{"formula": "PtCuAl2", "sg": "Fm-3m", "xc": "GAM", "formation energy from the elements [eV per atom]": -0.6}
{"formula": "ZrVAl2", "sg": "P4/mmm", "xc": "PBEsol", "formation energy from the elements [eV per atom]": -0.3}
{"formula": "BaAgGa", "sg": "P4/nmm", "xc": "PET-OMat-S (machine-learned potential)", "formation energy from the elements [eV per atom]": -0.3}
{"formula": "SrCa2Zn2P4", "sg": "C2/m", "xc": "HSE06", "formation energy from the elements [eV per atom]": -0.9}
{"formula": "Sr3CaS4", "sg": "Cmmm", "xc": "PBEsol", "formation energy from the elements [eV per atom]": -2.2}
{"formula": "Sc2GaN3", "sg": "P3m1", "xc": "PET-OMAD-S (machine-learned potential)", "formation energy from the elements [eV per atom]": -1.3}
{"formula": "PdSi2P3", "sg": "Imm2", "xc": "MACE-MPA-0 (machine-learned potential)", "formation energy from the elements [eV per atom]": -0.3}
{"formula": "RhSi2", "sg": "Fm-3m", "xc": "PET-OMat-S (machine-learned potential)", "formation energy from the elements [eV per atom]": -0.5}